1. Br_S-doped HfS₂ (P-3m1) at 5.56% site fraction, 1.7×10²¹ Br/cm³, bulk layered compound, periodic impurities in the neutral charge state, lattice vectors from r2SCAN+rVV10 before doping, SOC off: TASK on r2SCAN+rVV10 geometries (remark: the same calculation in HSE06 missed its lab check) calculated change in the band gap on doping (between the host-like band edges) 0.080 eV
2. GaAs, substitutional Si on the As site paired with substitutional O on the As site, charge -1, spin 1/2, about C1 symmetry, nucleus: As with 4 Ga at 2.44 to 2.46 Å, 2.46 Å from the atom with the most spin: r2SCAN on HSE06 geometries (remark: this charge is never the stable one; the isotropic part lacks core polarization; in a test radical the isotropic part was over 25% off the all-electron value) isotropic ⁷⁵As hyperfine coupling a 98.7 MHz, axial ⁷⁵As hyperfine coupling b (A∥ = a + 2b) 15.7 MHz
3. amorphous In-Ga-Zn oxide (In:Ga:Zn = 1:3:6), O atom (neighbours Zn at 1.89 Å (which has 3 O), Zn at 1.99 Å (5 O), Zn at 2.00 Å (4 O), In at 2.23 Å (5 O)), defect-free, quenched sample 5: LAK ΔSCF on r2SCAN geometries (remark: not checked against measurements; a learned potential made the glass) core-level O 1s binding-energy shift (relative to its element's mean in the defect-free film) -0.03 eV
4. TaN (P-6m2), diffusion of interstitial Ir: RPBE on r2SCAN geometries (remark: not checked against measurements) migration barrier (within the (001) plane) 2.17 eV, upper bound on the migration barrier (in all three dimensions) 3.70 eV, solution energy at the highest saddle (against bulk Ir) 13.73 eV
5. (111)B-oriented InAs with a clean 2×2 surface, reaction In(CH3)3(g) → In(CH3)2* + CH3* (dissociative adsorption) at two atoms of one trimer (bare As and bare As), in-plane supercell area 1.92 nm²: r2SCAN+rVV10 In-As distance at the transition state (a bond that the reaction forms) 2.80 Å, C-As distance at the transition state (a bond that the reaction forms) 2.43 Å, In-C distance at the transition state (a bond that the reaction breaks) 2.49 Å, lower bound on the transition state's imaginary frequency 160 cm-1
6. anatase TiO₂ (I4₁/amd), interstitial H paired with substitutional Mg on the Ti site, charge -1, C1 but nearly Cs symmetry, atom: the defect's H, with 1 O as neighbours: r2SCAN meta-GGA distance H···O (to the nearest acceptor that the O-H faces) 2.12 Å, distance O···O (to the nearest acceptor that the O-H faces) 2.61 Å, angle O-H···O (to the nearest acceptor that the O-H faces) 109 degrees
7. Si vacancy with N in place of C beside it near the interface of nitrided SiO2 on the polar faces of 4H-SiC, 4H-SiC (0001) Si-face/SiO₂ after nitridation, interface 1, 3.2 Å into the 4H-SiC: HSE06 hybrid DFT (remark: one site in one model) net spin moment (charge state -3) 0.00 μB
8. Cl-doped HfS₂ (P3̅m1), 1.04% Cl_S, 3.1×10²⁰ cm⁻³, bulk layered compound, periodic impurities in the neutral charge state, lattice vectors from r2SCAN+rVV10 before doping, SOC off: TASK on r2SCAN+rVV10 geometries (remark: not checked against measurements) band velocity relative to the undoped band's (corrected for the array's band folding, at the Fermi surface) 0.96, spectral weight kept by the unfolded band (at the Fermi surface) 77 %, share of the band on Cl (at the Fermi surface) 0.3 %, share of the band on the replaced atom before doping (at the Fermi surface) 0.2 %
9. the gas-phase silylation SiH2I2 + SiHCl3 → SiHI2SiCl3 + H2: transition-state theory with Eckart tunneling on r2SCAN-D4//ωB97X-D3(BJ) (remark: not checked against measurements) log10 of the rate constant in cm³ molecule⁻¹ s⁻¹ (100 °C, high-pressure limit) -48.8, log10 of the rate constant in cm³ molecule⁻¹ s⁻¹ (200 °C, high-pressure limit) -41.7, log10 of the rate constant in cm³ molecule⁻¹ s⁻¹ (300 °C, high-pressure limit) -37.0, log10 of the rate constant in cm³ molecule⁻¹ s⁻¹ (400 °C, high-pressure limit) -33.6
10. O dangling bond (backed by three Hf) with added H near the interface of amorphous HfO2 on monolayer MoS2, 1.5 Å into the a-HfO₂ from interface 2: HSE06+D3(BJ) (remark: one site in one model; a lower structure may be missing; not checked against measurements) binding energy (positive if bound) relative to a free H atom (charge 0 before and after) 5.00 eV, binding energy (positive if bound) relative to a free H atom (Fermi level at mid-gap of monolayer MoS2) 4.30 eV, binding energy (positive if bound) relative to a free H atom (Fermi level at the CBM of monolayer MoS2) 3.24 eV
11. GaN(10-10) with 6.1 × 10¹⁴ NH₂ cm⁻² replaced by F, starting from one NH₂ per top Ga and one H per top N, reaction NH2(surface) + 1/2 F2(g) → F(surface) + 1/2 N2(g) + H2(g), 0.99 nm² slab cell: rev-vdW-DF2//r2SCAN+rVV10 (remark: not checked against measurements) mean reaction energy (from zero up to this coverage) -2.53 eV
12. surface reaction Ta(CH₃)₃Cl₂* → Ta(CH₂)(CH₃)₂Cl₂* + H* on aluminum-terminated Al₃Ta(110) precovered with 5.0 C₂H₅/nm², slab cell with a surface area of 1.4 nm²: harmonic transition-state theory on RPBE//rev-vdW-DF2 (remark: the layer rearranges into a higher form than its reference, and a lower one may exist; a lower path may have been missed; may be too fast, as any rise to the separated fragments isn't counted) log10 of the reaction probability per collision from the gas (300 °C, if the layer doesn't block it) -37.4